Within r2SCAN+rVV10, BaCd4Al12Se9S12 in Cm is found to have a net moment of 0.00 μB per atom.
Within r2SCAN, Lu15BiO24 in R-3 is found to have a net moment of 0.00 μB per atom.
Ti4Ge7MoF32 in P1 was studied in r2SCAN+U+rVV10 (remark: the magnetic order is undecided), where its net moment equals 0.09 μB per atom.
NaMoO3 in Im-3 was studied in r2SCAN, where its net moment equals 0.00 μB per atom.